| crystal | space group | system | theory | remark | result |
|---|---|---|---|---|---|
| hydroxylated wurtzite ZnO(10-10) with 3.0 terminal OH, 3.0 bridging OH and 3.0 H2O per nm² | - | O atom (in C4H10AlO; bonded to C and Al; accepting an H bond from O) of the adsorbed product of the step O-H* + AlMe2(OiPr) → O-AlMe(OiPr)* + CH4, coverage 0.75 per nm² | HSE06 ΔSCF on r²SCAN+rVV10 geometries | not checked against measurements; the product may have lower forms | O 1s binding energy shift relative to O bonded to C and Al in gas-phase AlMe2(OiPr) -0.92 eV |
| aqueous conversion of [As(C2H4NO2)(OH)3]⁻ (seesaw, singlet, ligand bound by 1 amine N) to [AsO(C2H4NO2)(OH)]⁻ (trigonal pyramidal, singlet, ligand bound by 1 amine N) | - | balanced by liquid water; ligand, in any protonation state: glycinate | PBE0-D3(BJ)/SMD//B3LYP-D4 with no outer waters | not checked against measurements | ΔG°(25 °C) 8.6 kJ/mol |
| monoclinic hafnium oxide | P2_1/c, monoclinic | Lu substitutional on Hf next to a Sc substitutional on Hf, charge -1, spin 1/2, about C1 symmetry, nucleus: Hf with 7 O at 2.03 to 2.27 Å, 3.87 Å from the atom with the most spin | DD-PBE0 on HSE06 geometries | this charge is never the stable one; the isotropic part lacks core polarization | A_iso(¹⁷⁷Hf) -2.28 MHz; ¹⁷⁷Hf anisotropic hyperfine parameter b (A∥ = a + 2b) 0.04 MHz |
| a Se vacancy with added Cl near the interface of amorphous HfO2 on monolayer WSe2 | - | 1.6 Å into the monolayer WSe2 from interface 1 | HISS | one site in one model; one charge is only metastable; its depth differs with its charge; the same calculation in HSE06 missed its lab check | defect level (-2/-3) above the valence band edge of monolayer WSe2 1.83 eV |
| N vacancy near the interface of SiO2 on the polar faces of GaN | - | 0.7 Å into the GaN from interface 2, the N face, (000-1), of GaN against SiO2, at a site bonded to 3 Ga + 1 Si | TASK | one site in one model; a metastable level in HSE06; the defect moves or rebonds away from this site; includes a wider rearrangement of the stack; the same calculation in HSE06 missed its lab check | ε(+3/+2) − E_VBM, GaN 2.00 eV |
| Si2CN4 (silicon carbodiimide nitride) | Aea2, orthorhombic | Nb substitutional on C | r²SCAN with HSE06 band edges | a charge may not be stable; such peaks were too low in GaN; this method missed its lab check on levels | PL peak position for radiative hole capture by the 0 charge state 1.53 eV |
| 4H-silicon carbide | - | S substitutional on C next to a vanadium substitutional on Si, in its lowest form at each charge | DD-r²SCAN | not checked against measurements | Ω_rel for q = +1 with EF at the valence-band maximum 13.2 Å3; relaxation volume (charge state +1, electron reservoir at the CBM) 13.6 Å3; biaxial strain coefficient of the formation energy ((001) plane, tensile strain positive) in charge state +1, Fermi energy at the valence-band maximum -490 meV/%; first derivative of the defect formation energy with respect to tensile strain, [100] uniaxial stress, q = +1, Fermi level pinned at the top of the valence band -196 meV/% |
| zinc-blende SiGe | F-43m | Au on Si's site, an ordered alloy, net spin 1 μB at charge 0 and 0 μB at charge -1 | HSE | the spin is unsure | charge-state transition level (0/-) referenced to the VBM 0.47 eV; charge-state transition level (0/-) under the CBM 0.62 eV |
| MgZn3Se4 | P-43m | Hf on Mg's site, an ordered alloy | r²SCAN | - | d_min(Hf–Se), q = +2 2.54 Å; distance of the Hf atom from the lattice site, charge +2 0.01 Å; d_min(Hf–Se), q = +1 2.57 Å; distance of the Hf atom from the lattice site, charge +1 0.00 Å |
| Ir(CH2CHCH2)(CO)3 adsorbed on Ir(211) precovered with 2.2 CH2CHCH2 per nm² | - | 1.82 nm² cell | rev-vdW-DF2 | it may split as it lands | adsorbate net charge from Bader charge analysis -0.59 e; change in surface work function after adsorption 0.39 eV; ω_max of the adsorbate (harmonic) 3015 cm⁻¹ |
| Co(acac)2 adsorbed on Si-terminated CoSi2(111) precovered with 4.7 I per nm² | - | 1.49 nm² cell, acac: acetylacetonate | rev-vdW-DF2 | - | longest C–C bond in the adsorbed species 1.50 Å; length of the Co–O bond in the adsorbed state 1.84 Å; length of the C–O bond in the adsorbed state 1.29 Å |
| t-Hf0.5Zr0.5O2 (space group P42/nmc) with 6.25% of the anion sites occupied by Se | - | stress-free, one quasi-random Hf16Zr16O60Se4 cell | r²SCAN+rVV10 | not checked against measurements; the tetragonal cell is distorted, and is tetragonal only on average | B_VRH 168 GPa; modulus of rigidity (Hill average) 40 GPa |
| amorphous GaZnO_x (Ga/Zn = 1/2) | - | O atom (bonded to 4 Zn; 3.10 Å from the defect) at an O vacancy holding one H (charge -1; as H on metal; the missing O was bonded to 4 Zn; nearest metals Zn at 1.7 Å, Zn at 2.0 Å, Zn at 2.3 Å, Zn at 2.7 Å and Zn at 3.3 Å) | r²SCAN | not checked against measurements; a learned potential made the glass; it may ionize in a larger cell; metals trap two of the electrons, and in HSE06 such forms are almost never as stable as charge +1; includes a lasting rearrangement of the glass; without the cell's charged background, about 0.2 eV higher per unit of positive charge; with the core hole its sign may differ | initial-state O 1s core-level shift (CLS) from the mean O binding energy in the defect-free film 0.30 eV; initial-state O 1s core-level binding energy shift relative to the same atom in the defect-free structure 0.08 eV |
| H_i near the a-La2O3/a-HfO2 interface | - | 6.3 Å into the amorphous La2O3 from interface 2, bonded to 1 O at charge +1, bonded to 4 La at charge -1, Fermi level at the VBM of amorphous La2O3, against H2 molecules | r²SCAN | one site in one model; its depth differs with its charge; not checked against measurements | ΔHf (q = -1) 2.31 eV |
| the reaction Rh(MeCp)(chd)* → Rh(MeCp)* + chd* on Rh(211) | - | chd: 1,3-cyclohexadiene | rev-vdW-DF2 | this method missed its lab check; an adsorbate's ring lies on the surface, and has nearly left its metal; DFT didn't follow the whole path | forward barrier Ea,fwd, referenced to the adsorbed reactant 0.10 eV |
| α-cristobalite SiO2(101) with 4.9 single silanols per nm² | - | reaction O-Zr(NMe2)3* + H2S → O-Zr(NMe2)2(SH)* + HNMe2 (co-reactant's ligand exchange; following O-H* + Zr(NMe2)4 → O-Zr(NMe2)3* + HNMe2; the grafted Zr is bonded to one O and one OH of the surface), 1.63 nm² cell | HSE06-D3(BJ)//r²SCAN+rVV10 | r2SCAN+rVV10 missed its lab check on barriers; the starting surface has a lower form | activation energy from the adsorbed state 0.28 eV; transition-state energy relative to the separated reactants -0.24 eV; reverse barrier from the adsorbed products 0.87 eV; overall ΔE‡ including the desorption step (greatest rise from any state to any that follows it) 0.92 eV |
| amorphous phase of La2Hf2O7 | - | reaction La-O + NH3 → La-NH2 + H-O of one molecule with one La-O bond, at one 2.55 Å bond picked as typical, with the attacked La bonded to 8 O, and the leaving O to 1 Hf and 3 La at angles of 90°, 102° and 103° to the bond | rev-vdW-DF2 on r²SCAN+rVV10 geometries | the same calculation in r2SCAN+rVV10 missed its lab check on reaction energies; a learned potential made the glass; other bonds change too; the search is unsure in glasses with a metal; the energy may include a settling of the glass | reaction energy relative to the gas-phase molecule and the pristine glass (negative = exothermic) 1.38 eV |
| amorphous oxide with a metal composition of In:Ga:Zn = 1:4:1 | - | O atom (neighbours Ga at 1.89 Å (which has 4 O), Ga at 1.96 Å (4 O), Ga at 1.98 Å (4 O), Zn at 2.19 Å (4 O); 3.83 Å from the defect) at an O vacancy (charge +2; the missing O was bonded to 3 Ga; nearest metals Ga at 2.4 Å, Ga at 2.8 Å, Ga at 2.9 Å, Ga at 3.2 Å and Ga at 3.3 Å), 1 eV broadening, energy scale calibrated to ZnO's measured peak | LAK with a full core hole on r²SCAN geometries | not checked against measurements; a learned potential made the glass; includes a lasting rearrangement of the glass | peak absorption cross section at the oxygen K edge (1st peak out of 2) 1.49 Mb; peak absorption cross section at the oxygen K edge (2nd peak out of 2) 0.89 Mb |
| CuAu-I ordered InGaAs2 | P-4m2 | Be on Ga's site next to Te on As's site, an ordered alloy, in its lowest form at each charge | DD-r²SCAN | not checked against measurements | defect relaxation volume for q = 0 0.0 Å3; strain derivative of the formation energy in charge state 0 under tensile biaxial strain in the (001) plane 0 meV/%; min ∂E_form/∂ε for uniaxial stress along tetragonal [100], tension positive, minimum taken over orientations, charge state q = 0 -9 meV/%; max ∂E_form/∂ε for uniaxial stress along tetragonal [100], tension positive, maximum taken over orientations, charge state q = 0 9 meV/% |
| reaction TiF4* + Si* → TiF3* + SiF* on Si/Ti-terminated C54-TiSi2(131) (axes a < b < c) | - | - | RPBE//rev-vdW-DF2 | - | E_act vs. separately adsorbed reactants 0.96 eV |
| ZnCu | Pm-3m, cubic | cleavage fracture on (111) planes, with a stepped cut in a cell of 4.13 × 7.15 Å | r²SCAN+rVV10 on r²SCAN geometries | not checked against measurements; may depend on the slab's thickness | relaxed W_sep (two-surface total, lowest-energy r2SCAN geometry found) 3.64 J/m^2 |
| SiO2 on 4H-SiC(1-100) | - | O atom (bonded to 2 Si at 1.64 Å with an angle of 137°; 3.6 Å from the defect's centre; 4.7 Å into the amorphous SiO2 from the other interface) at interstitial C (charge 0; 5.7 Å into the amorphous SiO2 from the interface) in a stack | PBEsol ΔSCF on HSE06 geometries | atoms' shifts narrowly missed their lab check; one small model of the interface | O 1s core-level shift relative to the same atom in the defect-free structure -0.14 eV; O 1s binding-energy shift excluding final-state screening, vs. the same atom with no defect -0.10 eV; O 1s ΔBE, final-state part (with defect minus without, same atom) -0.04 eV |
| amorphous In-Ga oxide (In:Ga = 2:1) | - | O atom (bonded to 3 In and 1 Ga; 2.85 Å from the defect) at an O vacancy holding two H (charge +2; as one H on metal and a hydroxyl; the missing O was bonded to 1 In and 2 Ga; nearest metals Ga at 1.8 Å, Ga at 2.0 Å, In at 2.6 Å, In at 3.3 Å and In at 3.3 Å) | r²SCAN | not checked against measurements; a learned potential made the glass; includes a lasting rearrangement of the glass; without the cell's charged background, about 0.2 eV higher per unit of positive charge; with the core hole its sign may differ | initial-state O 1s core-level shift (CLS) from the mean O binding energy in the defect-free film 0.45 eV; initial-state O 1s core-level binding energy shift relative to the same atom in the defect-free structure 0.20 eV |
| amorphous GaZnO_x (Ga/Zn = 5/1) | - | Ga atom (bonded to 4 O; 3.70 Å from the defect) at interstitial H (charge -1; as a hydroxyl; nearest metals Ga at 2.5 Å, Zn at 2.6 Å, Ga at 2.7 Å, Zn at 2.8 Å and Ga at 3.0 Å) | r²SCAN | not checked against measurements; a learned potential made the glass; metals trap two of the electrons; without the cell's charged background, about 0.2 eV higher per unit of positive charge; with the core hole its sign may differ | initial-state Ga 1s core-level shift (CLS) from the mean Ga binding energy in the defect-free film 0.10 eV; initial-state Ga 1s core-level binding energy shift relative to the same atom in the defect-free structure -0.05 eV |
| wurtzite-type Al0.67Sc0.33N(0001) capacitor with Ti-terminated TiN(111) electrodes at zero bias | - | 8 cation planes thick, ordered alloy with zigzag chains of the rarer cation, rock-salt TiN strained to fit the film, abrupt single-domain model, with 1 N removed and 1 O added for each outermost cation at its top interface, polarized away from the top interface | r²SCAN+rVV10 | not checked against measurements; the electrode is strained by up to 5.6% | through-thickness electric field in the film (positive along P, negative against it) 4.0 MV/cm |
| amorphous In-Ga-Zn oxide (In:Ga:Zn = 1:2:1) | - | In atom (bonded to 5 O; 2.97 Å from the defect) at interstitial H (charge +1; as a hydroxyl; nearest metals Ga at 2.5 Å, In at 2.7 Å, In at 3.0 Å, Zn at 3.0 Å and Ga at 3.1 Å) | r²SCAN | such values missed their lab check, which had only other elements; a learned potential made the glass | quadrupole coupling constant C_Q of ¹¹⁵In -291 MHz; EFG asymmetry parameter η 0.88 |
| amorphous Si3N4 with NH2 and NH surface densities of 4.3 and 4.3 nm⁻² | - | etch step (*N)2SiF2 + HCl(g) → (*N)SiClF2 + *NH (HCl breaking the Si-N back bond; once the site has reacted with 1 HF), at the Si that starts bonded to F at 1.59, F at 1.60, N at 1.71 and N at 1.73 Å, whose 1.71 Å bond breaks, 1.16 nm² cell | r²SCAN+rVV10 | not checked against measurements; its edge-sharing tetrahedra may be unusually reactive; one patch of a glass that a learned potential made; one site of one small amorphous model; the surface is metastable, as it has a lower form | ΔE_rxn from isolated reactants to product -0.38 eV |
| pristine (0001) facet of α-phase Al2O3 | - | Cl atom (in Cl2Si; bonded to Si, and to Al of the surface; Cl-Si 2.35 Å, Cl-surface Al 2.28 Å) of the adsorbed product of the step SiCl3* → SiCl2* + Cl* (earlier: Si2Cl6 dissociates at its bond to SiCl3; SiCl3 = trichlorosilyl), coverage 0.73 per nm² | r²SCAN+rVV10 | the product may have lower forms | height z (z = 0 at the top heavy atom of the adsorbate-free surface) 2.4 Å |
| gaseous IrO2(OH) | - | name: hydroxodioxoiridium | binary-encounter-Bethe (BEB) theory on G0W0 levels//ωB97X-D3(BJ) | not checked against measurements | σ_ion (total, electron impact, 100 eV) 10.1 Å²; σ_ion (total, electron impact, 200 eV) 8.68 Å²; σ_ion (total, electron impact, 500 eV) 5.44 Å²; σ_ion (total, electron impact, 1000 eV) 3.39 Å² |
| Zn at the Σ9 (114)[1-10] symmetric tilt grain boundary in bcc W | - | 1.17 solute atoms per nm² | GGA-PBEsol | the same calculation in r2SCAN missed its lab check | lowest segregation energy E_seg,min with respect to the most stable solute site in bulk W (negative if bound) -0.86 eV |
| reaction [Te(HPO4)(OH)5]⁻ + H3PO4 ⇌ [TeO(H2PO4)2(OH)3]⁻ + H2O in aqueous solution | - | ligand, in any protonation state: phosphate | ωB97M-V/SMD//B3LYP-D4 with 12 explicit outer waters | not checked against measurements, and ωB97M-V/SMD's mean absolute error on binding constants is 2.5 log units; a species may have a lower form | decimal logarithm of the equilibrium constant K at 25 °C -0.8; ΔrG° at 25 °C 4.7 kJ/mol |
| wurtzite GaN | P63mc | As on N's site next to Li on Ga's site, charge 0, atom: As with 3 Ga at 2.34 to 2.35 Å, 1 Li at 2.39 Å and 3 N at 2.82 to 2.89 Å, part of the defect | HSE06 ΔSCF on r²SCAN geometries | such values missed their lab check; HSE06 may give another structure; less sure, as charge may have moved towards the hole | As 3d binding energy minus that of arsenic substituting for gallium in charge state +2 -4.05 eV |